DFT results

hydroxylated m-HfO₂(1̄11) slab with 2.3 singly coordinated and 2.3 bridge-bonded OH groups per nm² of surface, C atom (in C2H6HfO2; bonded to 3 H and O; C-O 1.40 Å) of the adsorbed product of the step O-H* + O-Hf(OMe)3* → (O)2Hf(OMe)2* + MeOH (earlier: Hf(OMe)4 monomer binds at O-H and loses OMe as MeOH), surface concentration Γ = 0.76 nm⁻²; r²SCAN ΔSCF on r²SCAN+rVV10 geometries (remark: not checked against measurements; the product may have lower forms); E_b(C 1s) − E_b(1s of C bonded to 3 H and O in gaseous Hf(OMe)4): -0.16 eV; initial-state part of the C 1s shift (relative to C bonded to 3 H and O in gaseous Hf(OMe)4): 0.59 eV; final-state (screening) part of the C 1s shift (relative to C bonded to 3 H and O in gaseous Hf(OMe)4): -0.75 eV
the gas-phase dissociation NiCpH⁻ → NiCp⁻ + H; ωB97M-V//ωB97X-D3(BJ) (remark: not checked against measurements; the double hybrid and the other functionals disagree; a ground state's spin is unsure); E_diss at 0 K: 3.42 eV
elementary step TaF* + H* → Ta* + HF* on Al₃Ta(110) with Al termination; rev-vdW-DF2 (remark: this method puts whole depositions too far uphill); energy of reaction with all species adsorbed separately: 1.97 eV
gas-phase dissociative ionization e⁻ + InH3(PMe3) → InH3 + PMe3⁺ + 2 e⁻; PBE0-D3(BJ)//ωB97X-D3(BJ) (remark: not checked against measurements); thermochemical threshold E_th(0 K): 8.52 eV
InGaZnO₄ (amorphous, quench rate = 270 K/ps), O atom (bonded to 2 In and 1 Ga; 3.13 Å from the defect) at an O vacancy holding one H (charge +1; as H on metal; the missing O was bonded to 2 In, 1 Ga and 1 Zn; nearest metals In at 2.0 Å, Zn at 2.2 Å, In at 2.8 Å, Ga at 3.3 Å and Ga at 3.5 Å); LAK on r²SCAN geometries (remark: such values missed their lab check; a learned potential made the glass; includes a lasting rearrangement of the glass); electric quadrupole coupling constant C_Q of the O-17 nucleus: 5.66 MHz
gas-phase dissociative attachment (e + TaF₄(OH) → OH⁻ + TaF₄); B2GP-PLYP-D3(BJ)//ωB97X-D3(BJ) (remark: not checked against measurements); thermochemical threshold E_th(0 K): 3.32 eV
gas-phase ligand-exchange reaction TiBr₄ + Zn(C₂H₅)₂ → Ti(C₂H₅)Br₃ + Zn(C₂H₅)Br; ωB97X-D3(BJ); d(Ti-Br) for the reacting bond of reactant 1: 2.30 Å; MBO of the reacting Ti–Br bond in reactant 1: 1.24; net charge on the Ti atom in reactant 1 by Hirshfeld partitioning: 0.30 e; Zn–C interatomic distance for the bond undergoing reaction in the second reactant: 1.96 Å; MBO of the reacting Zn–C bond in reactant 2: 0.97; Hirshfeld charge on Zn in the second reactant: 0.48 e
decomposition of chemisorbed or physisorbed Al(C₂H₅)Cl to surface-bound Al(C₂H₅) and Cl on Al/Rh-terminated RhAl(110); rev-vdW-DF2 (remark: this method missed its lab check); activation barrier relative to the adsorbed reactant: 0.09 eV
single H atom inserted into amorphous Cu₅₀Zr₅₀, one simulation box, energy maximum along the lowest-barrier percolating route, surrounded by Zr at 1.95, 1.97 and 2.00 Å, before zero-point correction; RPBE on rescaled r²SCAN geometries (remark: the same calculation in r2SCAN missed its lab check on diffusion barriers; for H in metallic glasses such barriers are mostly above the measured ones; a learned potential made the glass); permeation activation energy E_P per atom with respect to H₂ gas: -0.25 eV; activation energy for diffusion: 0.45 eV
hexagonal Si₃N₄ (space group P6₃/m), β-Si₃N₄ structure, (112̄0)[0001] shear, other stress components relaxed; PBEsol; shear component of the Cauchy stress at an imposed shear strain of 1.4%: 1.35 GPa; shear component of the Cauchy stress at an imposed shear strain of 3.5%: 3.36 GPa; shear component of the Cauchy stress at an imposed shear strain of 7%: 6.62 GPa; shear component of the Cauchy stress at an imposed shear strain of 10.5%: 9.69 GPa; shear component of the Cauchy stress at an imposed shear strain of 14%: 12.5 GPa; shear component of the Cauchy stress at an imposed shear strain of 17.5%: 15.1 GPa
monoclinic ZrO₂ (space group P2₁/c), Os substituting for Zr, spin magnetic moments of 1 and 2 μB in charge states +3 and +2, respectively; HSE06 (remark: the host itself traps this carrier about as well); trap level E_t − E_v (3+/2+): 0.68 eV; trap depth E_c − E_t (3+/2+): 4.61 eV
CrB-type TaB, (111) single crystal, transport along [101̄], fully diffuse surface scattering (p = 0); r²SCAN + a Boltzmann size-effect model (remark: not checked against measurements; its bulk resistivity comes from a calculation that missed its lab check); 295 K resistivity of a 5 nm-thick film: 22.2 μΩ cm; 295 K resistivity of a 10 nm-thick film: 16.3 μΩ cm; 295 K resistivity of a 20 nm-thick film: 13.0 μΩ cm
sapphire (Al₂O₃), Fe at an interstitial site; HSE06 (remark: a lower state may be missing; less sure for a partly filled d or f shell; a charge may not be stable; the carriers may be the host's own; the host's gap may be too narrow; this method missed its lab check); trap level E_t − E_v (4+/3+): 0.16 eV; trap depth E_c − E_t (4+/3+): 7.95 eV
SiBr2Cl2 adsorbed on Si-terminated TiSi(210) (axes b < c < a); rev-vdW-DF2; d_min(Br–Ti), adsorbate Br to surface Ti: 2.78 Å; Cl-Si bond length of the adsorbed species: 2.04 Å; r_max(Si–Br), adsorbate-internal bonds: 2.28 Å
C54-TiSi₂(111) slab with one B atom substituted at the Ti site 4.7 Å below its Si-terminated surface, axis convention a < b < c, B relaxes away from the substitutional site; rev-vdW-DF2 (remark: this method missed its lab check on pure metals; the clean surface is partly reconstructed; metastable, as the impurity lies lower away from the site); reaction energy of B-for-Ti substitution by BH₃ gas, with 3/2 H₂(g) and solid Ti as by-products: 3.68 eV
half-Heusler RuHfSb; RPBE + Boltzmann transport with electron-phonon scattering (remark: the same calculation in r2SCAN missed its lab check); phonon contribution to the electrical resistivity at 295 K: 53.3 μΩ cm; λ_mfp at 295 K, from ρλ/ρ_e-ph: 2.02 nm
dimerized Ge(100) (2×1) with a monolayer of H, one on each dimer atom, surface Ge atom (bonded to 3 Ge, and to Hf of the adsorbate; 0.2 Å above the adsorbate-free surface's top heavy atom) beside the adsorbed product of the step Ge-H* + Hf(NEtMe)4 → Ge-Hf(NEtMe)3* + HNEtMe, surface concentration Γ = 0.78 nm⁻²; HSE06 ΔSCF on r²SCAN+rVV10 geometries (remark: its lab check passed, but had no case like this; a 3p hole stands in for the 3d one; the product may have lower forms); Ge 3d5/2 XPS binding energy referred to the vacuum level of the surface before adsorption and calibrated to a single measured peak: 33.37 eV; ΔBE(Ge 3d5/2) vs. the substrate peak: -0.34 eV
hydrogen interstitial defect in a-In-Ga-O, In/Ga = 2/1, 180-atom supercell, sample 3, E_F at the CBM, referenced to ½H₂; HSE06 (remark: a learned potential made the glass; not checked against measurements); formation energy at the most stable site in charge state +1: -1.43 eV; ΔE_f(q = -1) at the lowest-energy site, with q = -1 limited to the hydride: 1.02 eV
bare (111) face of copper, reaction [C4H9S]* + SiH3(NiPr2) → NiPr2* + [C4H9S]SiH3 (SiH3(NiPr2) = (diisopropylamino)silane) at a full inhibitor layer of butanethiol (bound by BuSH → C4H9S* + ½ H2; 6.1 per nm²), less one molecule per cell,, slab cell with a surface area of 1.48 nm²; r²SCAN+rVV10 (remark: not checked against measurements; a surface atom is drawn up, over an unknown barrier; from a constrained structure, not a true saddle); E_TS relative to the separated reactants: 2.86 eV; activation barrier relative to the adsorbed state: 3.40 eV
two-atom system of uncharged H and Ga in free space, lowest-energy state found, classical scattering from the repulsive branch, as a function of c.m. collision energy; scalar-relativistic PBE0 (remark: not checked against measurements); diffusion cross-section Q⁽¹⁾ at E = 100 eV: 0.807 Å²; diffusion cross-section Q⁽¹⁾ at E = 300 eV: 0.359 Å²; diffusion cross-section Q⁽¹⁾ at E = 1000 eV: 0.130 Å²; diffusion cross-section Q⁽¹⁾ at E = 3000 eV: 0.0403 Å²
nitrogen replacing a dangling-bond silicon atom back-bonded to three carbon atoms close to the interface of SiO₂ with the polar surfaces of 4H-SiC, 0.8 Å inside 4H-SiC from interface 1, SiO₂/4H-SiC on the (0001) Si face; HISS (remark: one site in one model; shallow levels aren't counted); stable charge state at the VBM of 4H-SiC: 1 e; equilibrium charge state at E_F = E_C in 4H-SiC: -1 e
GaEt3 adsorbed on hydroxylated β-Ga2O3(010), with 5.8 terminal OH and 5.8 bridging OH per nm², coverage 0.73 per nm², intact; RPBE-D3//r²SCAN+rVV10 (remark: not checked against measurements); adsorption energy E_ads (negative = exothermic): -1.06 eV
vacancy of Pd in free-standing monolayer PdSe2 (pentagonal); r²SCAN+rVV10 (remark: such values missed their lab check); trap level E_t − E_v (1−/2−): 2.14 eV; trap depth E_c − E_t (1−/2−): -0.53 eV; charge-state transition energy E(-1/-2) on the absolute vacuum scale: -3.48 eV
orthorhombic MoN (molybdenum nitride) (space group Pnma), Cu substituting for N; optB86b-vdW on r²SCAN geometries (remark: not checked against measurements; the perfect host can distort, which makes this less sure); heat of solution of copper (references: bulk Cu, N₂): 4.66 eV
the reaction CH3N(CH3)CH2CHN(CH2)CH2* → CH2CHN(CH2)CH2* + N(CH3)2* on Si-terminated NiSi2(111); r²SCAN+rVV10//rev-vdW-DF2 (remark: the same calculation in rev-vdW-DF2 missed its lab check); activation barrier relative to the adsorbed reactant: 0.95 eV
gaseous Ir(chd)⁻, triplet, anion of: (1,3-cyclohexadiene)iridium; ωB97X-D3(BJ); Hirshfeld atomic charge of Ir: -0.40 e; Hirshfeld charge on the 1,3-cyclohexadiene ligand: -0.60 e; Hirshfeld spin population on the Ir atom: 1.71; Hirshfeld spin population on the 1,3-cyclohexadiene ligand: 0.29
In-Ga-Zn oxide (amorphous, 1:1:2 metal atomic ratio), H atom (of a hydroxyl; nearest O at 1.000 and 1.63 Å; its O has Zn at 1.97 Å (which has 6 O), Ga at 2.17 Å (5 O), In at 2.22 Å (5 O)) at interstitial H (charge -1; as a hydroxyl; nearest metals Zn at 2.5 Å, Zn at 2.5 Å, Zn at 2.6 Å, Ga at 2.7 Å and In at 2.8 Å); HSE06 on r²SCAN geometries (remark: such values missed their lab check, which had only other elements; a learned potential made the glass; metals trap two of the electrons, and in HSE06 such forms are almost never as stable as charge +1; includes a lasting rearrangement of the glass); C_Q (e²qQ/h) of ²H: 0.188 MHz; EFG tensor asymmetry: 0.03
two-atom system of uncharged Ni and Xe in free space, most stable electronic state found; scalar-relativistic r²SCAN; energy difference ΔE between the second-lowest and lowest electronic configurations found at a separation of 0.3 Å: 0.65 eV; energy difference ΔE between the second-lowest and lowest electronic configurations found at a separation of 0.4 Å: 0.92 eV; energy difference ΔE between the second-lowest and lowest electronic configurations found at a separation of 0.5 Å: 0.32 eV; energy difference ΔE between the second-lowest and lowest electronic configurations found at a separation of 0.6 Å: 0.15 eV; energy difference ΔE between the second-lowest and lowest electronic configurations found at a separation of 0.7 Å: 0.65 eV; energy difference ΔE between the second-lowest and lowest electronic configurations found at a separation of 2 Å: 0.54 eV
single-layer Ga₂Se₃ with an α-In₂Se₃-type structure, under -4% biaxial strain, relaxed from a polar initial structure, fourfold-coordinated metal at the bottom and sixfold-coordinated metal on top; HSE06 on r²SCAN+rVV10 geometries (remark: not checked against measurements); vertical 2D polarization (up is positive): -12.61 pC/m; electrostatic potential step ΔV (upper minus lower vacuum): -1.424 V
Si₀.₅Ge₀.₅(001) 2×1 surface with spectator H adatoms away from the reaction site, reaction SiH2Cl2(g) → SiH2Cl* + Cl* (dissociative adsorption) at the two atoms of one dimer (bare Si and bare Si), lateral cell area of 2.46 nm²; HSE06-D3(BJ)//r²SCAN+rVV10 (remark: r2SCAN+rVV10 missed its lab check on barriers; one random arrangement of the alloy); E_a from the adsorbed state: 0.10 eV; E_TS relative to separated reactants: -0.46 eV; barrier for the reverse reaction: 2.07 eV; overall reaction barrier, maximum energy rise from any state to a subsequent state: 0.10 eV
cubic Ru-Al compound RuAl (space group Pm3̄m), freestanding 2.95-nm-thick (110)-oriented thin film, 14 layers of atoms, upper face decorated with ordered nitrogen adatoms (7.9 nm⁻²), J ∥ [001], T = 300 K; r2SCAN (remark: not checked against measurements; magnetic here, unlike the bulk, perhaps spuriously; functionals differ widely on its moments); ballistic Landauer conductance per width: 41.1 G₀/nm; area-specific ballistic conductance G_bal/A: 1.08 ×10¹⁵ S/m²; specific ballistic conductance (G/A) divided by its bulk value: 0.851; fraction of bulk conductivity at the same constant scattering time: 0.658; G↑/(G↑ + G↓) in the ballistic limit (↑ = majority spin): 50 %; G_bal/G_bal,clean along the same crystal direction: 0.914
(3 1 0) monoclinic Cu-Al compound CuAl surface (space group C2/m), outer planes as cut: Cu/Al/Cu/Al at depths of 0.0/0.2/0.6/0.9 Å, axes: 12.1 × 4.1 × 6.9 Å; r²SCAN+rVV10//rev-vdW-DF2 (remark: not checked against measurements); surface energy γ (at mid-range chemical potentials): 2.02 J/m^2